Compound; Case; Method; Remark; Ratio of the soft-mode dielectric strength to the ionic permittivity along c
(Y, H) co-doped anatase TiO2 (2 Y_Ti + 2 H_i in 8 f.u.); lowest arrangement found, stress-free, space group P1, the ideal anatase cell's axes a ≤ b; r2SCAN+rVV10; "this method missed its lab check; the anatase cell is partly reconstructed"; 0.18
perovskite SrTiO3 with 1 Sc for Ti and 1 F for O in 8 formula units; lowest arrangement found, stress-free, space group Cm, pseudocubic axes a ≤ b ≤ c; r2SCAN+rVV10; "this method missed its lab check; the cell is polar, so this may be a frozen ferroelectric's response; omits the quantum motion that keeps real SrTiO3 non-polar"; 0.13